Formula, System, Functional, Remark, Electron affinity [eV]
Hf3S5Se, "two-dimensional structure, -0.75% biaxial strain in its plane", GGA-PBEsol, -, 5.2
SnBi2CdS6, two-dimensional structure, GGA-PBEsol, doubtful, 5.4
ordered Hf0.5Zr0.25Ti0.25NBr, "two-dimensional structure, +1.5% biaxial strain in its plane", LDA, doubtful, 5.4
MoS2, two-dimensional structure, GGA-PBEsol, -, 4.2
AlI3, sheet, HSE, -, 3.5
WTe2, "two-dimensional structure, +1.6% biaxial strain in its plane", LAK, -, 3.8
GeSb2S4, "two-dimensional structure, +1% biaxial strain in its plane", optB88-vdW, doubtful, 5.2
In6Se5S, two-dimensional structure, revPBE, doubtful, 4.5
WSSe, "two-dimensional structure, -2% biaxial strain in its plane", GGA-PBEsol, doubtful, 3.3
PtS2, "two-dimensional structure, on the lattice of PtSe2", GGA-PBE, -, 4.9
BO2N, "two-dimensional structure, +1% uniaxial strain in its plane, at right angles to a shortest lattice vector, other dimensions held", rev-vdW-DF2, doubtful, 7.4
Ga4N3Cl3, "two-dimensional structure, -2% uniaxial strain along a shortest lattice vector", LDA, doubtful, 4.4
AgP2BiSe6, "two-dimensional structure, -3% biaxial strain in its plane", PW91, doubtful, 4.1
Pt2ZrTiS8, sheet, HSEsol, -, 5.2
ordered W0.5Mo0.5SeTe, two-dimensional structure, HSE03, doubtful, 4.6
NiRuBr6, "two-dimensional structure, on the lattice of RuNiCl6", GGA-PBEsol, -, 5.3